Calculated properties

HgAs2 in No. 164 / GW (G₀W₀@HSE06) / calculated least direct gap: 1.60 eV / quasiparticle weight at valence top: 0.78 / quasiparticle weight at conduction bottom: 0.80 / calculated band gap with spin-orbit coupling: 0.68 eV / calculated least direct gap with spin-orbit coupling: 1.55 eV
BaAu2GeSe3S in P1 / HSE06 / calculated least direct gap: 1.25 eV / calculated band gap with spin-orbit coupling: 1.22 eV / calculated least direct gap with spin-orbit coupling: 1.22 eV
SrCu2S2 in No. 139 / HSE06 / calculated least direct gap: 2.19 eV / calculated band gap with spin-orbit coupling: 2.12 eV
NaBaInS3 in Cmcm / HSE06 / calculated least direct gap: 2.67 eV / calculated band gap with spin-orbit coupling: 2.57 eV
CsSnVBr6 in No. 149 / r²SCAN+U+rVV10 / calculated least direct gap: 0.67 eV / calculated band gap with spin-orbit coupling: 0.60 eV
RbKGa2H8 in No. 148 / HSE06 / calculated least direct gap: 6.24 eV / calculated band gap with spin-orbit coupling: 6.05 eV
C14H18BrClN2 in No. 2 / HSE06 / calculated least direct gap: 4.80 eV / calculated band gap with spin-orbit coupling: 4.80 eV
KSbTe2S6 in No. 146 / HSE06 / calculated least direct gap: 1.69 eV / calculated band gap with spin-orbit coupling: 1.46 eV / calculated least direct gap with spin-orbit coupling: 1.52 eV
C4H12CaO10 in No. 2 / HSE06 / calculated least direct gap: 6.24 eV / calculated band gap with spin-orbit coupling: 6.14 eV
MnH2S2 in C2/m / HSE06 / calculated least direct gap: 1.27 eV
K3Na2ReO6 in No. 12 / r2SCAN / calculated least direct gap: 2.77 eV / calculated band gap with spin-orbit coupling: 2.62 eV
Fr2NaDyI6 in No. 225 / r²SCAN+rVV10 (remark: 4f levels left out) / calculated least direct gap: 3.63 eV / calculated band gap with spin-orbit coupling: 3.37 eV / calculated least direct gap with spin-orbit coupling: 3.37 eV
LiCoF6 in P-1 / HSE06 / calculated least direct gap: 2.86 eV
Cu(O2)F in No. 31 / HSE06 / calculated least direct gap: 1.24 eV
CeTa4O12 in No. 139 / HSE06 / calculated least direct gap: 2.86 eV / calculated band gap with spin-orbit coupling: 2.56 eV / calculated least direct gap with spin-orbit coupling: 2.71 eV
Li2PbUSe4 in No. 10 / HSE06 / calculated least direct gap: 1.77 eV